First-principles data

When dissociative ionization of gaseous RhF$_{5}$ into RhF$_{4}$ + F⁺ + 2 e⁻ by electron impact is calculated with ωB97M-V//ωB97X-D3(BJ) (remark: not checked against measurements), the thermodynamic energy threshold E$_{thr}$ at 0 K is 18.81 eV.